Formula & Case & Method & Remark & O 1s XPS binding energy shift (initial-state approximation) referenced to the mean of all O sites in the defect-free film [eV] & O 1s binding energy shift without final-state effects, relative to the same atom in the absence of the defect [eV] \\
\hline
a-InGaZnO (In:Ga:Zn = 10:1:1) & O atom (bonded to 2 In and 1 Ga; 3.03 Å from the defect) at an O vacancy with one H 3.6 Å away (charge -1; as H on metal; the missing O was bonded to 3 In and 1 Zn; the metals nearest to the vacant site are In at 1.7 Å, In at 2.0 Å, In at 2.3 Å, In at 3.5 Å and In at 3.9 Å) & r²SCAN & not checked against measurements; a learned potential made the glass; it may ionize in a larger cell; metals trap two of the electrons, and in HSE06 such forms are almost never as stable as charge +1; without the cell's charged background, about 0.2 eV higher per unit of positive charge; with the core hole its sign may differ & 0.03 & 0.16 \\
a-In-Zn-O (cation ratio In:Zn = 1:1) & O atom (of a hydroxyl; neighbours Zn at 1.98 Å (which has 4 O), In at 2.15 Å (5 O), Zn at 2.20 Å (4 O); H at 1.004 Å; 1.0 Å from the defect) at interstitial H (charge +1; as a hydroxyl; nearest metals Zn at 2.5 Å, Zn at 2.5 Å, In at 2.6 Å, Zn at 2.9 Å and Zn at 2.9 Å) & r²SCAN & not checked against measurements; a learned potential made the glass; without the cell's charged background, about 0.2 eV higher per unit of positive charge; with the core hole its sign may differ & 1.24 & 1.55 \\
a-Ga-Zn-O (cation ratio Ga:Zn = 5:1) & O atom (bonded to 3 Ga; 2.74 Å from the defect) at interstitial H (charge +1; as a hydroxyl; nearest metals Ga at 2.3 Å, Zn at 2.4 Å, Zn at 2.8 Å, Ga at 3.0 Å and Ga at 3.3 Å) & r²SCAN & not checked against measurements; a learned potential made the glass; without the cell's charged background, about 0.2 eV higher per unit of positive charge; with the core hole its sign may differ & 0.02 & 0.47 \\
a-InGaZnO (In:Ga:Zn = 1:4:1) & O atom (neighbours Ga at 1.88 Å (which has 4 O), Zn at 1.95 Å (3 O), In at 2.16 Å (5 O); 2.08 Å from the defect) at an O vacancy holding one H (charge -1; as H on metal; the missing O was bonded to 1 In, 1 Ga and 1 Zn; nearest metals Ga at 1.7 Å, In at 2.0 Å, Zn at 2.2 Å, Ga at 3.2 Å and Ga at 3.7 Å) & r²SCAN & not checked against measurements; a learned potential made the glass; metals trap two of the electrons, and in HSE06 such forms are almost never as stable as charge +1; without the cell's charged background, about 0.2 eV higher per unit of positive charge; with the core hole its sign may differ & -0.31 & -0.88 \\
amorphous In-Ga-Zn oxide (In:Ga:Zn = 5:1:6) & O atom (bonded to 2 In and 1 Ga; to 3 In and 1 Ga without the defect; 2.59 Å from the defect) at an O vacancy (charge +2; the missing O was bonded to 2 In and 1 Ga; nearest metals Ga at 1.8 Å, In at 2.4 Å, In at 2.6 Å, Zn at 3.2 Å and In at 3.5 Å) & r²SCAN & not checked against measurements; a learned potential made the glass; without the cell's charged background, about 0.2 eV higher per unit of positive charge; with the core hole its sign may differ & -0.43 & -0.12 \\
a-In-Zn-O (cation ratio In:Zn = 5:1) & O atom (neighbours In at 2.11 Å (which has 5 O), In at 2.23 Å (5 O), In at 2.30 Å (6 O), In at 2.31 Å (6 O); 2.41 Å from the defect) at interstitial H (charge -1; as H on metal; nearest metals In at 1.9 Å, In at 2.0 Å, In at 2.8 Å, Zn at 3.0 Å and In at 3.2 Å) & r²SCAN & not checked against measurements; a learned potential made the glass; usually not the lowest form at this charge; includes a lasting rearrangement of the glass; without the cell's charged background, about 0.2 eV higher per unit of positive charge; with the core hole its sign may differ & -0.14 & -0.68 \\
a-Ga-Zn-O (cation ratio Ga:Zn = 1:5) & O atom (bonded to 4 Zn; 3.30 Å from the defect) at an O vacancy (charge 0; the missing O was bonded to 1 Ga and 2 Zn; nearest metals Zn at 1.6 Å, Zn at 1.6 Å, Ga at 2.4 Å, Zn at 2.7 Å and Zn at 2.8 Å) & r²SCAN & not checked against measurements; a learned potential made the glass; with the core hole its sign may differ & -0.08 & -0.24 \\
amorphous In-Ga-Zn oxide (In:Ga:Zn = 1:3:2) & O atom (bonded to 1 In, 1 Ga and 1 Zn; 3.77 Å from the defect) at an O vacancy with one H 2.5 Å away (charge -1; as H on metal; the missing O was bonded to 2 In, 1 Ga and 1 Zn; the metals nearest to the vacant site are In at 1.8 Å, In at 1.9 Å, Ga at 2.3 Å, Zn at 2.5 Å and Zn at 3.7 Å) & r²SCAN & not checked against measurements; a learned potential made the glass; metals trap two of the electrons, and in HSE06 such forms are almost never as stable as charge +1; without the cell's charged background, about 0.2 eV higher per unit of positive charge; with the core hole its sign may differ & -0.38 & -0.25 \\
a-InGaZnO (In:Ga:Zn = 1:2:1) & O atom (bonded to 1 In and 2 Ga; 3.58 Å from the defect) at an O vacancy holding one H (charge +1; as H on metal; the missing O was bonded to 1 In, 1 Ga and 1 Zn; nearest metals Zn at 2.0 Å, Ga at 2.0 Å, In at 2.9 Å, Ga at 3.1 Å and Ga at 3.2 Å) & r²SCAN & not checked against measurements; a learned potential made the glass; without the cell's charged background, about 0.2 eV higher per unit of positive charge; with the core hole its sign may differ & 0.28 & 0.00 \\
a-Ga-Zn-O (cation ratio Ga:Zn = 1:1) & O atom (bonded to 2 Ga and 1 Zn; 3.10 Å from the defect) at an O vacancy holding one H (charge +1; as H on metal; the missing O was bonded to 1 Ga and 2 Zn; nearest metals Zn at 2.0 Å, Ga at 2.1 Å, Zn at 2.3 Å, Ga at 2.9 Å and Ga at 3.2 Å) & r²SCAN & not checked against measurements; a learned potential made the glass; without the cell's charged background, about 0.2 eV higher per unit of positive charge; with the core hole its sign may differ & 0.36 & 0.65 \\
a-In-Ga-O (cation ratio In:Ga = 1:2) & O atom (bonded to 3 Ga; 3.88 Å from the defect) at interstitial H (charge -1; as H on metal; nearest metals Ga at 1.6 Å, Ga at 2.0 Å, Ga at 2.9 Å, Ga at 3.0 Å and In at 3.1 Å) & r²SCAN & not checked against measurements; a learned potential made the glass; usually not the lowest form at this charge; without the cell's charged background, about 0.2 eV higher per unit of positive charge; with the core hole its sign may differ & 0.56 & -0.19 \\
a-Ga-Zn-O (cation ratio Ga:Zn = 2:1) & O atom (bonded to 2 Ga and 1 Zn; 3.14 Å from the defect) at interstitial H (charge -1; as H on metal; nearest metals Ga at 1.6 Å, Zn at 2.1 Å, Zn at 2.8 Å, Ga at 2.9 Å and Zn at 3.5 Å) & r²SCAN & not checked against measurements; a learned potential made the glass; usually not the lowest form at this charge; includes a lasting rearrangement of the glass; without the cell's charged background, about 0.2 eV higher per unit of positive charge; with the core hole its sign may differ & 0.01 & -0.09 \\